Computed values

Calculations on Y-doped Σ5 (310)[001] symmetric tilt grain boundary of bcc Mo (one solute atom per 0.78 nm²) with r²SCAN (remark: not checked against measurements) yield a free surface segregation energy E_seg (bulk Mo substitutional reference, most stable site on either fracture surface, exothermic negative) of -3.55 eV.